r2SCAN gives the (10-10) facet of hexagonal Ga3IrMg3Ge2 [P-62m] (5.9 Å thin film) a surface energy of 0.9 J m-2.